[HSE06 on r2SCAN geometries] amorphous indium-gallium oxide (1:5 In:Ga), O atom (neighbours Ga at 1.84 Å (which has 4 O), Ga at 1.88 Å (3 O), In at 2.14 Å (5 O); 2.81 Å from the defect) at interstitial H (charge -1; as H on metal; nearest metals Ga at 1.5 Å, Ga at 2.8 Å, Ga at 3.1 Å, Ga at 3.3 Å and In at 3.4 Å) (remark: such values missed their lab check; a learned potential made the glass; usually not the lowest form at this charge): ¹⁷O quadrupolar coupling constant C_Q = 5.44 MHz, EFG asymmetry parameter η = 0.41
[LAK on r2SCAN geometries] amorphous In-Ga-Zn-O (In:Ga:Zn = 1:1:4), O atom (bonded to 1 Ga and 3 Zn; 2.67 Å from the defect) at interstitial H (charge -1; as H on metal; nearest metals Zn at 1.7 Å, Zn at 1.8 Å, Zn at 2.2 Å, Zn at 2.7 Å and Zn at 2.9 Å) (remark: such values missed their lab check; a learned potential made the glass; usually not the lowest form at this charge): ¹⁷O quadrupolar coupling constant C_Q = -1.54 MHz
[HSE06 on r2SCAN geometries] amorphous InGaZnO4 of low density (5.24 g/cm³), O atom (neighbours Zn at 1.96 Å (which has 4 O), Zn at 1.98 Å (4 O), In at 2.19 Å (6 O), In at 2.22 Å (4 O); 2.51 Å from the defect) at an O vacancy (charge 0; the missing O was bonded to 2 In and 1 Zn; nearest metals In at 1.6 Å, In at 1.7 Å, Zn at 2.2 Å, Ga at 3.2 Å and Zn at 3.3 Å) (remark: such values missed their lab check; a learned potential made the glass): ¹⁷O quadrupolar coupling constant C_Q = -2.09 MHz, EFG asymmetry parameter η = 0.69
[HSE06 on r2SCAN geometries] amorphous In-Ga-Zn-O (In:Ga:Zn = 3:1:2), O atom (bonded to 1 In, 1 Ga and 1 Zn; 2.98 Å from the defect) at an O vacancy (charge 0; the missing O was bonded to 2 In and 1 Ga; nearest metals Ga at 1.5 Å, In at 1.8 Å, In at 2.5 Å, Ga at 3.4 Å and Zn at 3.5 Å) (remark: such values missed their lab check; a learned potential made the glass): ¹⁷O quadrupolar coupling constant C_Q = 5.41 MHz
[DFT-r2SCAN] amorphous gallium-zinc oxide (1:5 Ga:Zn), O atom (bonded to 1 Ga and 3 Zn at 1.91 to 2.05 Å), pristine, quenched model 1 (remark: such values missed their lab check; a learned potential made the glass): ¹⁷O quadrupolar coupling constant C_Q = 3.07 MHz, EFG asymmetry parameter η = 0.72
[DFT-r2SCAN] amorphous In2O3, O atom (bonded to 4 In; 2.81 Å from the defect) at interstitial H (charge +1; as a hydroxyl; nearest metals In at 2.4 Å, In at 2.4 Å, In at 2.8 Å, In at 2.9 Å and In at 3.3 Å) (remark: such values missed their lab check; a learned potential made the glass): ¹⁷O quadrupolar coupling constant C_Q = 2.40 MHz, EFG asymmetry parameter η = 0.57
[DFT-r2SCAN] amorphous In-Ga-Zn oxide (In:Ga:Zn = 5:1:6), O atom (bonded to 1 In, 1 Ga and 1 Zn; 3.40 Å from the defect) at an O vacancy (charge +2; the missing O was bonded to 2 In and 2 Zn; nearest metals In at 2.2 Å, Zn at 2.2 Å, Zn at 2.2 Å, In at 2.3 Å and Zn at 3.6 Å) (remark: such values missed their lab check; a learned potential made the glass; includes a lasting rearrangement of the glass): ¹⁷O quadrupolar coupling constant C_Q = 6.26 MHz, EFG asymmetry parameter η = 0.35
[DFT-r2SCAN] amorphous In-Ga-Zn-O (In:Ga:Zn = 3:1:1), O atom (bonded to 3 In and 1 Ga; 3.36 Å from the defect) at interstitial H (charge +1; as a hydroxyl; nearest metals In at 2.4 Å, In at 2.8 Å, Zn at 2.8 Å, In at 2.8 Å and In at 2.9 Å) (remark: such values missed their lab check; a learned potential made the glass): ¹⁷O quadrupolar coupling constant C_Q = 1.70 MHz, EFG asymmetry parameter η = 0.76
[LAK on r2SCAN geometries] amorphous In-Ga-Zn-O (In:Ga:Zn = 1:1:2), O atom (bonded to 2 In and 1 Ga; 2.80 Å from the defect) at interstitial H (charge +1; as a hydroxyl; nearest metals Zn at 2.3 Å, In at 2.5 Å, Zn at 2.6 Å, In at 2.7 Å and Zn at 3.2 Å) (remark: such values missed their lab check; a learned potential made the glass): ¹⁷O quadrupolar coupling constant C_Q = 4.98 MHz
[HSE06 on r2SCAN geometries] amorphous Ga-Zn oxide (Ga:Zn = 1:1), O atom (bonded to 2 Ga and 2 Zn; 2.68 Å from the defect) at an O vacancy (charge 0; the missing O was bonded to 3 Ga; nearest metals Ga at 1.5 Å, Ga at 1.7 Å, Ga at 2.7 Å, Zn at 3.1 Å and Zn at 3.2 Å) (remark: such values missed their lab check; a learned potential made the glass): ¹⁷O quadrupolar coupling constant C_Q = -1.83 MHz
[LAK on r2SCAN geometries] amorphous In-Ga-Zn oxide (In:Ga:Zn = 1:3:2), O atom (bonded to 2 Ga and 1 Zn; 2.62 Å from the defect) at an O vacancy (charge 0; the missing O was bonded to 1 In, 1 Ga and 2 Zn; nearest metals Ga at 1.4 Å, Zn at 1.4 Å, In at 2.5 Å, Zn at 2.7 Å and Zn at 3.4 Å) (remark: such values missed their lab check; a learned potential made the glass): ¹⁷O quadrupolar coupling constant C_Q = 4.12 MHz
[DFT-r2SCAN] amorphous gallium-zinc oxide (2:1 Ga:Zn), O atom (bonded to 2 Ga and 1 Zn at 1.84 to 1.97 Å), pristine, quenched model 2 (remark: such values missed their lab check; a learned potential made the glass): ¹⁷O quadrupolar coupling constant C_Q = 5.28 MHz, EFG asymmetry parameter η = 0.88
[HSE06 on r2SCAN geometries] amorphous indium-gallium oxide (1:1 In:Ga), O atom (bonded to 1 In and 2 Ga; 2.54 Å from the defect) at an O vacancy holding one H (charge +1; as H on metal; the missing O was bonded to 1 In and 2 Ga; nearest metals Ga at 1.7 Å, In at 2.2 Å, Ga at 2.8 Å, In at 3.4 Å and Ga at 3.6 Å) (remark: such values missed their lab check; a learned potential made the glass; includes a lasting rearrangement of the glass): ¹⁷O quadrupolar coupling constant C_Q = 6.46 MHz
[HSE06 on r2SCAN geometries] amorphous In-Ga-Zn-O (In:Ga:Zn = 2:2:1), O atom (bonded to 2 In and 1 Ga at 1.94 to 2.11 Å), pristine, quenched model 8 (remark: such values missed their lab check; a learned potential made the glass): ¹⁷O quadrupolar coupling constant C_Q = 3.32 MHz
[HSE06 on r2SCAN geometries] amorphous In-Ga-Zn-O (In:Ga:Zn = 2:1:1), O atom (bonded to 2 In and 1 Ga; to 2 In, 1 Ga and 1 Zn without the defect; 2.70 Å from the defect) at an O vacancy holding two H (charge 0; as two H on metals; the missing O was bonded to 2 Ga and 1 Zn; nearest metals Ga at 1.9 Å, Zn at 1.9 Å, Ga at 2.2 Å, Ga at 2.8 Å and In at 3.6 Å) (remark: such values missed their lab check; a learned potential made the glass; includes a lasting rearrangement of the glass): ¹⁷O quadrupolar coupling constant C_Q = 5.17 MHz
[HSE06 on r2SCAN geometries] amorphous In-Ga-Zn oxide (In:Ga:Zn = 2:1:2), O atom (bonded to 1 Ga and 3 Zn; 3.37 Å from the defect) at an O vacancy (charge 0; the missing O was bonded to 1 In, 1 Ga and 2 Zn; nearest metals Zn at 1.6 Å, Ga at 1.8 Å, Zn at 1.8 Å, In at 2.9 Å and Zn at 3.4 Å) (remark: such values missed their lab check; a learned potential made the glass; the sign means little, as η is near 1): ¹⁷O quadrupolar coupling constant C_Q = -2.58 MHz
[HSE06 on r2SCAN geometries] amorphous In-Ga-Zn-O (In:Ga:Zn = 4:2:3), O atom (bonded to 2 In and 1 Zn; 1.76 Å from the defect) at interstitial H (charge -1; as a hydroxyl; nearest metals Zn at 2.5 Å, Zn at 2.5 Å, In at 2.6 Å, In at 2.9 Å and In at 3.0 Å) (remark: such values missed their lab check; a learned potential made the glass; it may ionize in a larger cell; metals trap two of the electrons, and in HSE06 such forms are almost never as stable as charge +1): ¹⁷O quadrupolar coupling constant C_Q = 3.44 MHz
[DFT-r2SCAN] amorphous In-Ga-Zn-O (In:Ga:Zn = 1:4:1), O atom (bonded to 3 In; 2.82 Å from the defect) at an O vacancy holding two H (charge +2; as one H on metal and a hydroxyl; the missing O was bonded to 3 Ga; nearest metals Ga at 1.8 Å, Ga at 2.4 Å, Ga at 2.8 Å, Ga at 2.9 Å and Ga at 3.1 Å) (remark: such values missed their lab check; a learned potential made the glass): ¹⁷O quadrupolar coupling constant C_Q = 6.26 MHz, EFG asymmetry parameter η = 0.16
[LAK on r2SCAN geometries] amorphous In-Ga-Zn-O (In:Ga:Zn = 2:1:3), O atom (neighbours Ga at 1.90 Å (which has 5 O), In at 2.04 Å (5 O), In at 2.15 Å (6 O), Zn at 2.36 Å (4 O); 2.34 Å from the defect) at interstitial H (charge -1; as H on metal; nearest metals Zn at 1.6 Å, Zn at 1.7 Å, In at 2.9 Å, In at 3.1 Å and Zn at 3.3 Å) (remark: such values missed their lab check; a learned potential made the glass; usually not the lowest form at this charge; the sign means little, as η is near 1): ¹⁷O quadrupolar coupling constant C_Q = 3.94 MHz, EFG asymmetry parameter η = 0.98
[DFT-r2SCAN] amorphous indium-zinc oxide (2:1 In:Zn), O atom (bonded to 3 In and 1 Zn at 1.91 to 2.21 Å), pristine, quenched model 2 (remark: such values missed their lab check; a learned potential made the glass): ¹⁷O quadrupolar coupling constant C_Q = 3.32 MHz, EFG asymmetry parameter η = 0.55
[LAK on r2SCAN geometries] amorphous In-Ga-Zn-O (In:Ga:Zn = 2:3:1), O atom (of a hydroxyl; neighbours Ga at 1.93 Å (which has 4 O), In at 2.17 Å (6 O); H at 0.986 Å; 0.99 Å from the defect) at interstitial H (charge -1; as a hydroxyl; nearest metals Ga at 2.4 Å, In at 2.6 Å, Ga at 2.6 Å, In at 3.0 Å and Zn at 3.1 Å) (remark: such values missed their lab check; a learned potential made the glass; metals trap two of the electrons, and in HSE06 such forms are almost never as stable as charge +1): ¹⁷O quadrupolar coupling constant C_Q = 6.69 MHz, EFG asymmetry parameter η = 0.50
[DFT-r2SCAN] amorphous In-Ga-Zn-O (In:Ga:Zn = 5:1:3), O atom (bonded to 3 In and 1 Zn; 3.43 Å from the defect) at an O vacancy (charge 0; the missing O was bonded to 3 In; nearest metals In at 2.0 Å, Zn at 2.2 Å, In at 2.4 Å, In at 2.5 Å and In at 2.9 Å) (remark: such values missed their lab check; a learned potential made the glass; the structure isn't a minimum in HSE06; it may ionize in a larger cell): ¹⁷O quadrupolar coupling constant C_Q = 1.34 MHz, EFG asymmetry parameter η = 0.86
[DFT-r2SCAN] amorphous Ga2O3, O atom (bonded to 3 Ga; 3.18 Å from the defect) at an O vacancy (charge 0; the missing O was bonded to 3 Ga; nearest metals Ga at 1.5 Å, Ga at 1.7 Å, Ga at 2.0 Å, Ga at 2.8 Å and Ga at 3.1 Å) (remark: such values missed their lab check; a learned potential made the glass): ¹⁷O quadrupolar coupling constant C_Q = 4.83 MHz, EFG asymmetry parameter η = 0.37
[HSE06 on r2SCAN geometries] amorphous indium-zinc oxide (5:1 In:Zn), O atom (bonded to 3 In and 1 Zn; 2.65 Å from the defect) at an O vacancy holding one H (charge +1; as H on metal; the missing O was bonded to 4 In; nearest metals In at 2.2 Å, In at 2.3 Å, In at 2.5 Å, In at 2.7 Å and Zn at 2.9 Å) (remark: such values missed their lab check; a learned potential made the glass): ¹⁷O quadrupolar coupling constant C_Q = -2.05 MHz